Calculated properties

ωB97M-V/SMD//B3LYP-D4 with no outer waters run on aqueous-phase [Al(C₇H₄O₃)(H₂O)₄]+, octahedral, singlet, ligand bound by 1 carboxyl O and 1 phenolic O; ligand, in any protonation state: salicylate finished: intrinsic atomic orbital charge on Al = 1.50 e, intrinsic atomic orbital charge on the salicylate ligand = -1.35 e, mean intrinsic atomic orbital charge per water ligand = 0.21 e, intrinsic atomic orbital charge on the most positive H = 0.453 e
ωB97M-V/SMD//B3LYP-D4 with no outer waters run on aqueous-phase [Al(NO₃)(OH)(H₂O)₄]+, octahedral, singlet, ligand bound by 1 O; ligand, in any protonation state: nitrate finished: intrinsic atomic orbital charge on Al = 1.50 e, intrinsic atomic orbital charge on the NO3 ligand = -0.67 e, mean intrinsic atomic orbital charge per water ligand = 0.20 e, intrinsic atomic orbital charge on the hydroxide ligand = -0.62 e, intrinsic atomic orbital charge on the most positive H = 0.452 e
ωB97M-V/SMD//B3LYP-D4 with no outer waters run on aqueous [Al(C7H3NO4)(H2O)3]⁺, octahedral, singlet, ligand bound by 2 carboxyl O and 1 ring N; ligand, in any protonation state: dipicolinate finished: intrinsic atomic orbital charge on Al = 1.51 e, intrinsic atomic orbital charge on the dipicolinate ligand = -1.19 e, mean intrinsic atomic orbital charge per water ligand = 0.23 e, intrinsic atomic orbital charge on the most positive H = 0.461 e